DFT results

r²SCAN+rVV10 gives a free-standing (001) film of 6 cation layers cut from polar orthorhombic (Pca21) HfO2 (polar axis c, at -3% biaxial strain, bare, faces named by its polarization as cut) (remark: not checked against measurements; the film left that phase as it relaxed, and what it became depends on the search) an average cation Bader charge in cation layer 1 (counted from the positive polar surface) of 2.58 e, an average cation Bader charge in cation layer 2 (counted from the positive polar surface) of 2.65 e, an average cation Bader charge in cation layer 3 (counted from the positive polar surface) of 2.65 e, an average cation Bader charge in cation layer 4 (counted from the positive polar surface) of 2.65 e, an average cation Bader charge in cation layer 5 (counted from the positive polar surface) of 2.65 e and an average cation Bader charge in cation layer 6 (counted from the positive polar surface) of 2.58 e. r²SCAN+rVV10 gives a free-standing (101) film of 8 cation layers cut from polar orthorhombic (Pca21) ZrO2 (polar axis c, with 3 H2O taken up on each face and 1 × (H⁺ taken off on the positive face and H⁺ added on the negative face) per 37 Å² cell) (remark: not checked against measurements) an average cation Bader charge in cation layer 1 (counted from the positive polar surface) of 2.68 e, an average cation Bader charge in cation layer 2 (counted from the positive polar surface) of 2.68 e, an average cation Bader charge in cation layer 3 (counted from the positive polar surface) of 2.68 e, an average cation Bader charge in cation layer 4 (counted from the positive polar surface) of 2.68 e, an average cation Bader charge in cation layer 5 (counted from the positive polar surface) of 2.68 e and an average cation Bader charge in cation layer 6 (counted from the positive polar surface) of 2.68 e. r²SCAN+rVV10 gives a polar o-phase (Pca21) Hf0.5Zr0.5O2 (001) film with 4 layers of metal ions and vacuum on both sides (polar axis along c, alternating Hf and Zr planes, 1 OH⁻ adsorbed on the positive surface and 1 H⁺ on the negative surface per 26 Å² cell) (remark: not checked against measurements) an average cation Bader charge in cation layer 1 (counted from the positive polar surface) of 2.63 e, an average cation Bader charge in cation layer 2 (counted from the positive polar surface) of 2.67 e, an average cation Bader charge in cation layer 3 (counted from the positive polar surface) of 2.67 e and an average cation Bader charge in cation layer 4 (counted from the positive polar surface) of 2.62 e. r²SCAN+rVV10 gives an isolated TiO2(101) slab of 4 cation layers cleaved from bulk anatase (I41/amd) (1:1 replacement of oxygen by NH, 2 per side in a 39 Å² (2×1) cell) (remark: not checked against measurements) a layer-averaged cation Bader charge (cation layer 1 from the surface, mean of top and bottom) of 2.26 e and a layer-averaged cation Bader charge (cation layer 2 from the surface, mean of top and bottom) of 2.34 e.